DFT results

A Ni_Cu center in Ti3Cu2O (P4132) (1 in every 8 substituted) was studied in TM, where its DOS within ~0.4 eV of EF equals 0.948 states/eV per atom. AgInGa2 (P4/mmm) was studied in HSE12s, where its DOS within ~0.4 eV of EF equals 0.331 states/eV per atom. Within rVV10, a neutral Se vacancy (4-fold site) in YSnSe2O (P4/nmm) (30-atom cell) is found to have a DOS within ~0.4 eV of EF of 0.221 states/eV per atom. A Ga_Al center in RhPt2CuAl8 (P422) (1 in every 16 substituted) was studied in r²SCAN, where its DOS within ~0.4 eV of EF equals 0.380 states/eV per atom. An Ag_i[0] center in SrAg7Zn5 (C2) (26 atoms per supercell) was studied in r²SCAN, where its DOS within ~0.4 eV of EF equals 0.299 states/eV per atom. A Pb_In center in Ti2NbIn (Fm-3m) (1 in every 8 substituted) was studied in HSE12s, where its DOS within ~0.4 eV of EF equals 0.726 states/eV per atom. Within LDA, Sc2CoAl4Ge2 (I4/mmm) is found to have a DOS within ~0.4 eV of EF of 0.313 states/eV per atom. Within HSE06, P substituting for Se in Sc4SeTe5 (C2/m) (1 in 4) is found to have a DOS within ~0.4 eV of EF of 0.170 states/eV per atom. Within WC, a Nb_V center in TiV2Si6 (C222) (1 in every 8 substituted) is found to have a DOS within ~0.4 eV of EF of 0.371 states/eV per atom. Within r²SCAN, a V_O[0] center in SrRhCoO6 (P312) (27 atoms per supercell) (remark: doubtful: the average over energy may be far from the value at the Fermi level itself, and can even change the other way) is found to have a DOS within ~0.4 eV of EF of 0.381 states/eV per atom and a spin polarization near EF of -47.40 %. Within BEEF-vdW, an In_Si center (site 2 of 3) in Y2RuIr3Si4 (C222) (1 in every 12 substituted) is found to have a DOS within ~0.4 eV of EF of 0.503 states/eV per atom. Within GGA-PBEsol, a Bi_Pd center (4-fold site) in palladium silicide (P31m) (1 in every 18 substituted) is found to have a DOS within ~0.4 eV of EF of 0.261 states/eV per atom. Pb substituting for Ag in Ca2AgAl7 (P4mm) (1 in 4) was studied in HSE06, where its DOS within ~0.4 eV of EF equals 0.216 states/eV per atom. Within HSE06, a Cl_P center in CaCu2P2 (I4/mmm) (1 in every 18 substituted) is found to have a DOS within ~0.4 eV of EF of 0.158 states/eV per atom. Within r²SCAN, HfCu2Si2 (I4/mmm) is found to have a DOS within ~0.4 eV of EF of 0.255 states/eV per atom. Within GGA-PBEsol, a V_C[0] center (next to 3 Hf and 3 Ta) in Hf3Ta4NbC8 (P2/m) (32 atoms per supercell) is found to have a DOS within ~0.4 eV of EF of 0.305 states/eV per atom. A V_Au[0] center (5-fold site) in Ca3Au4Zn7 (P-1) (28 atoms per supercell) was studied in rev-vdW-DF2, where its DOS within ~0.4 eV of EF equals 0.420 states/eV per atom. Within r²SCAN, a neutral Pt interstitial in Sr3Pt4Al4 (I-42m) (33-atom cell) is found to have a DOS within ~0.4 eV of EF of 0.424 states/eV per atom. La3NiIn5 (P31m) was studied in rVV10, where its DOS within ~0.4 eV of EF equals 0.622 states/eV per atom. KV5S8 (C2/m) was studied in GGA-PBEsol, where its DOS within ~0.4 eV of EF equals 0.608 states/eV per atom, its spin polarization near EF equals 3.32 % and its largest on-site spin moment equals 0.316 Bohr magnetons. A Bi_Sn center in Pt2Sn3 (R-3c) (1 in every 18 substituted) was studied in OFR2, where its DOS within ~0.4 eV of EF equals 0.413 states/eV per atom. RhPt2Cu4Ni (I4/mmm) was studied in HISS, where its DOS within ~0.4 eV of EF equals 0.540 states/eV per atom. Within r²SCAN, a Ni_Cu center in LaScCu4 (Cmmm) (1 in every 16 substituted) is found to have a DOS within ~0.4 eV of EF of 0.644 states/eV per atom. A Mo_W[0] center (site 1 of 3) in W7Mo (R-3m) (32 atoms per supercell) was studied in r²SCAN, where its DOS within ~0.4 eV of EF equals 0.445 states/eV per atom. Within GGA-PBEsol, a Sb_Bi center in Zr6Bi2As (P31m) (1 in every 6 substituted) is found to have a DOS within ~0.4 eV of EF of 0.841 states/eV per atom. Sc8C2N3 (C2/m) was studied in HSE06, where its DOS within ~0.4 eV of EF equals 0.280 states/eV per atom. Mn4Co3Ni (P4/mmm) was studied in GGA-PBEsol, where its DOS within ~0.4 eV of EF equals 0.873 states/eV per atom, its spin polarization near EF equals 51.82 % and its largest on-site spin moment equals 3.138 Bohr magnetons. Within r²SCAN, a V_Pd[0] center (site 3 of 7) in Pd14CuBi (Amm2) (32 atoms per supercell) is found to have a DOS within ~0.4 eV of EF of 1.257 states/eV per atom. A Cr_Fe center in CaMnFeSi2 (I-4m2) (1 in every 5 substituted) was studied in r²SCAN, where its DOS within ~0.4 eV of EF equals 0.500 states/eV per atom, its spin polarization near EF equals -17.30 %, its cell spin magnetic moment equals 21.21 Bohr magnetons and its largest on-site spin moment equals 2.801 Bohr magnetons. Within HSE06, a Mo_Ti center in Ti2AlC MAX phase (P63/mmc) (1 in every 16 substituted) is found to have a DOS within ~0.4 eV of EF of 0.291 states/eV per atom. Within LDA, a Lu_Cd center in monteponite (cadmium oxide) (doped with 12.5% lutetium) is found to have a DOS within ~0.4 eV of EF of 0.081 states/eV per atom. A Sn_Si center (site 2 of 2) in WTiSi2C4 (P3m1) (doped with 25% tin) was studied in r²SCAN, where its DOS within ~0.4 eV of EF equals 0.270 states/eV per atom.